DFT results

When the (0 0 1) surface plane of gamma-NOTa (12.8 Å thick film) is calculated with PBE, the electron affinity is 4.4 eV.